Calculated properties

| compound | symmetry | case | method | remark | C LVM energy (lowest of 3 modes, fixed host) [meV] | second-lowest of the three local vibrational mode energies of C (host atoms fixed) [meV] | highest vibrational mode energy ħω of C (host atoms fixed) [meV] |
|---|---|---|---|---|---|---|---|
| CoTi | Pm-3m | C trapped at a vacancy of Ti, C next to 2 Co and 4 Ti, one Co atom moved from its own site to a site of Ti | r2SCAN | run without spin, though r2SCAN and PBEsol would make the crystal ferromagnetic | 75 | 76 | 86 |